monoclinic HfO₂, Sn substitutional on Hf next to a W substitutional on Hf (Sn_Hf–W_Hf), charge -2, spin 1, about C1 symmetry, nucleus: Hf with 7 O at 2.06 to 2.26 Å, 3.39 Å from the atom with the most spin
functional: PBEsol on HSE06 geometries
remark: hardly checked against measurements for such a metal; the isotropic part lacks core polarization
A_iso(¹⁷⁷Hf): 8.82 MHz
¹⁷⁷Hf anisotropic hyperfine parameter b (A∥ = a + 2b): -0.24 MHz